When monoclinic Ag7MnV7SiF48 (space group C2/m) is calculated with HSE06, the calculated least direct gap is 1.84 eV.
We ran HSE06 on orthorhombic cesium rubidium telluride CsRbTe3 (space group Cmc21) and found that its calculated least direct gap is 1.15 eV.
When orthorhombic yttrium scandium sulfide YScS3 (space group Fddd) is calculated with r²SCAN, the calculated least direct gap is 1.64 eV.
When BaO (space group I41md) is calculated with HSE06, the calculated least direct gap is 3.85 eV. Experimentally, BaO (NaCl type, Fm-3m) has a smallest direct gap of 3.98 eV (single crystal, 2 K, direct gap at X point).
When YBi2SbO6 (space group P2/c) is calculated with r2SCAN+U, the calculated least direct gap is 1.45 eV.
We ran HSE06 on rhombohedral MgHf(BO3)2 (space group R-3) and found that its calculated least direct gap is 6.97 eV.
When tetragonal ordered Sr0.5Ca0.5BeO2 (space group I-4) is calculated with r2SCAN+rVV10, the calculated least direct gap is 5.38 eV.
We ran HSE06 on orthorhombic Sr2La2CoFeO8 (space group Amm2) and found that its calculated least direct gap is 3.87 eV, its density is 6.36 g/cm³ and its energy above competing phases is 7 meV/atom.
We ran HSE06 on rhombohedral CuZrNS (space group R-3m) and found that its calculated least direct gap is 2.45 eV.
We ran HSE06 on orthorhombic SrLaSiO3N (space group Pnma) and found that its calculated least direct gap is 4.31 eV.
When trigonal BaSrSF2 (space group P3m1) is calculated with HSE06, the calculated least direct gap is 4.70 eV.
We ran HSE06 on monoclinic ordered Mg1.25Cd0.75HfO4 (space group C2) and found that its calculated least direct gap is 4.83 eV.
When orthorhombic silver sulfide Ag2S3 (space group Fdd2) is calculated with HSE06, the calculated least direct gap is 1.76 eV and the calculated band gap with spin-orbit coupling is 1.71 eV.
When double perovskite LiLa2SbO6 is calculated with HSE06, the calculated least direct gap is 6.29 eV and the calculated band gap with spin-orbit coupling is 6.01 eV.
We ran HSE06 on triclinic cesium copper titanium oxide Cs3CuTi2O6 (space group P1) and found that its calculated least direct gap is 4.48 eV and its calculated band gap with spin-orbit coupling is 4.35 eV.
We ran HSE06 on Ca2CuSbTe (space group P63/mmc) and found that its calculated least direct gap is 1.96 eV and its calculated band gap with spin-orbit coupling is 0.51 eV.